Simulation summary

compound	space group	system	method	substitution energy E_sub [eV]
trigonal TaWSe2Te2	P3m1, #156	Cl_Se center (next to 3 W), 1 in 8	optB88-vdW	0.3